compound; theory; remark; result
single Sb adatom at an A step (with a square microfacet) of Ru(0001); transition-state theory on RPBE with PBEsol's prefactor; "the same calculation in r2SCAN+rVV10 missed its lab check on barriers; the prefactor is assumed, and may be tenfold off"; "k_ex,down per path (T = 25 °C) 0.068 s⁻¹; k_ex,down per path (T = 100 °C) 34 s⁻¹; k_ex,down per path (T = 250 °C) 41000 s⁻¹; k_ex,down per path (T = 400 °C) 2.1e+06 s⁻¹"
single Ag adatom at an A step (with a square microfacet) of Zr(0001); transition-state theory on r²SCAN+rVV10 with PBEsol's prefactor; "this method missed its lab check on barriers; the slab's magnetism may be an artefact; the prefactor is assumed, and may be tenfold off"; "k_ex,down per path (T = 25 °C) 3000 s⁻¹; k_ex,down per path (T = 100 °C) 160000 s⁻¹; k_ex,down per path (T = 250 °C) 1.6e+07 s⁻¹; k_ex,down per path (T = 400 °C) 2e+08 s⁻¹"
single antimony adatom at a close-packed step of Pt(100); transition-state theory on RPBE with r²SCAN+rVV10's prefactor; "the same calculation in r2SCAN+rVV10 missed its lab check on barriers; the prefactor is assumed, and may be tenfold off"; "k_ex,down per path (T = 25 °C) 2.4e-09 s⁻¹; k_ex,down per path (T = 100 °C) 4.1e-05 s⁻¹; k_ex,down per path (T = 250 °C) 2.7 s⁻¹; k_ex,down per path (T = 400 °C) 1300 s⁻¹"
a single Ir adatom at an A step (with a square microfacet) of Re(0001); transition-state theory on PBEsol with r²SCAN+rVV10's prefactor; "the same calculation in r2SCAN+rVV10 missed its lab check on barriers; the prefactor is assumed, and may be tenfold off"; "k_ex,down per path (T = 25 °C) 4.7 s⁻¹; k_ex,down per path (T = 100 °C) 1100 s⁻¹; k_ex,down per path (T = 250 °C) 530000 s⁻¹; k_ex,down per path (T = 400 °C) 1.7e+07 s⁻¹"
single Sb adatom at an A step (with a square microfacet) of Au(111); transition-state theory on r²SCAN+rVV10; "this method missed its lab check on barriers; the prefactor is assumed, and may be tenfold off; only a scale, as the barrier is under 3 kT"; k_ex,down per path (T = 400 °C) 2.2e+11 s⁻¹
single Ti adatom at an A step (with a square microfacet) of Ag(111); transition-state theory on r²SCAN+rVV10; "this method missed its lab check on barriers; the adatom is metastable, as it's lower once it enters or rearranges the surface; the prefactor is assumed, and may be tenfold off"; "k_ex,down per path (T = 25 °C) 9.3e+08 s⁻¹; k_ex,down per path (T = 100 °C) 4.3e+09 s⁻¹; k_ex,down per path (T = 250 °C) 2.4e+10 s⁻¹; k_ex,down per path (T = 400 °C) 6.3e+10 s⁻¹"
isolated Zn adatom at the B-type step (triangular microfacet) on Ti(0001); transition-state theory on RPBE with PBEsol's prefactor; "the same calculation in r2SCAN+rVV10 missed its lab check on barriers; the prefactor is assumed, and may be tenfold off"; "k_ex,down per path (T = 25 °C) 81000 s⁻¹; k_ex,down per path (T = 100 °C) 2.6e+06 s⁻¹; k_ex,down per path (T = 250 °C) 1.4e+08 s⁻¹; k_ex,down per path (T = 400 °C) 1.2e+09 s⁻¹"
single Mg adatom at an A step (with a square microfacet) of Cu(111); transition-state theory on r²SCAN+rVV10; "this method missed its lab check on barriers; the prefactor is assumed, and may be tenfold off"; "k_ex,down per path (T = 25 °C) 380 s⁻¹; k_ex,down per path (T = 100 °C) 34000 s⁻¹; k_ex,down per path (T = 250 °C) 5.7e+06 s⁻¹; k_ex,down per path (T = 400 °C) 9.8e+07 s⁻¹"
a single Rh adatom at a B step (with a triangular microfacet) of Pd(111); transition-state theory on PBEsol; "the same calculation in r2SCAN+rVV10 missed its lab check on barriers; the adatom is metastable, as it's lower once it enters or rearranges the surface; the prefactor is assumed, and may be tenfold off; only a scale, as the barrier is under 3 kT"; "k_ex,down per path (T = 25 °C) 1.1e+11 s⁻¹; k_ex,down per path (T = 100 °C) 2e+11 s⁻¹; k_ex,down per path (T = 250 °C) 3.9e+11 s⁻¹; k_ex,down per path (T = 400 °C) 5.7e+11 s⁻¹"
single Ru adatom at an A step (with a square microfacet) of Hf(0001); transition-state theory on RPBE with PBEsol's prefactor; "the same calculation in r2SCAN+rVV10 missed its lab check on barriers; the slab's magnetism may be an artefact; the prefactor is assumed, and may be tenfold off"; "k_ex,down per path (T = 25 °C) 58 s⁻¹; k_ex,down per path (T = 100 °C) 8300 s⁻¹; k_ex,down per path (T = 250 °C) 2.4e+06 s⁻¹; k_ex,down per path (T = 400 °C) 5.6e+07 s⁻¹"
a single Al adatom at a B step (with a triangular microfacet), with Mg in every second site of its edge, of Al(111); transition-state theory on PBEsol with r²SCAN+rVV10's prefactor; "the same calculation in r2SCAN+rVV10 missed its lab check on barriers; the added element's arrangement is assumed; the prefactor is assumed, and may be tenfold off; only a scale, as the barrier is under 3 kT"; "k_ex,down per path (T = 25 °C) 1.6e+12 s⁻¹; k_ex,down per path (T = 100 °C) 1.7e+12 s⁻¹; k_ex,down per path (T = 250 °C) 1.8e+12 s⁻¹; k_ex,down per path (T = 400 °C) 1.9e+12 s⁻¹"
single antimony adatom at a close-packed step of W(110); transition-state theory on r²SCAN+rVV10; "this method missed its lab check on barriers; the slab's magnetism may be an artefact; the prefactor is assumed, and may be tenfold off"; "k_ex,down per path (T = 25 °C) 4e-17 s⁻¹; k_ex,down per path (T = 100 °C) 2.4e-11 s⁻¹; k_ex,down per path (T = 250 °C) 8.8e-05 s⁻¹; k_ex,down per path (T = 400 °C) 0.39 s⁻¹"